Ca2Li3 (P-3m1, No. 164) | PBEsol | formation enthalpy 0.1 eV per atom
NaMgZnBO3Br2 (R3, No. 146) | SevenNet-l3i5 (machine-learned potential) | formation enthalpy -2.0 eV per atom
Sc3Au (Pm-3n, No. 223) | WC (remark: doubtful: it includes the strain energy of another functional's geometry) | formation enthalpy -0.4 eV per atom
HfScSi (Ima2, No. 46) | PET-OMat-S (machine-learned potential) | formation enthalpy -0.6 eV per atom
Ga2TeSe (P4mm) | r²SCAN | formation enthalpy -0.3 eV per atom
CaLaPd2As2 (P-3m1) | optB88-vdW | formation enthalpy -1.1 eV per atom
Ca4Ag3AuSb4 (Imm2, No. 44) | mBEEF | formation enthalpy -0.8 eV per atom
Hf4AsGaN2 (P-6m2, No. 187) | PET-MAD-S 1.6 (machine-learned potential) | formation enthalpy -1.3 eV per atom
CaAuAs (I41md) | mBEEF | formation enthalpy -1.0 eV per atom
Ti2N2O (Cmc21) | MACE-MPA-0 (machine-learned potential) | formation enthalpy -1.9 eV per atom
InAl3P3Sb (P3m1, No. 156) | PET-OMat-S (machine-learned potential) | formation enthalpy -0.3 eV per atom
Ag2MgGeSeTe3 (Cm, No. 8) | PET-MAD-S 1.6 (machine-learned potential) | formation enthalpy -0.4 eV per atom